PBEsol on HSE06 geometries predicts that F on O's site in HfO2 (Pca21) (charge 0, spin 1/2, on the O site with 3 Hf at a mean 2.10 Å, about C1 symmetry, nucleus: Hf with 7 O at 2.06 to 2.25 Å, 3.16 Å from the atom with the most spin) (remark: hardly checked against measurements for such a metal; this charge is never the stable one; the electron may be partly the host's own; the orbital term is left out, and may be large; the isotropic part lacks core polarization) has a ¹⁷⁷Hf isotropic hyperfine parameter a_iso of 1.59 MHz and a dipolar ¹⁷⁷Hf hyperfine coupling constant T (A∥ = a_iso + 2T) of 7.90 MHz.